Crystal, Symmetry, Case, Method, Result
HfNiAuAl, P-3m1, "(10-10) surface, 3.7 Å film", HSE06, work function 3.83 eV
Mo3SnS4Se4, No. 156, "As at the S position (site 2 of 4), substitution level 1/12", rVV10, density of states within about 0.4 eV of the Fermi level 0.325 states/eV per atom
ScZrNi4Al2, P-6m2, -, r²SCAN, density of states within about 0.4 eV of the Fermi level 0.632 states/eV per atom
(10-10) MgNi surface, No. 194, 8.6 Å thick film, HSE06, theoretical band gap 0.00 eV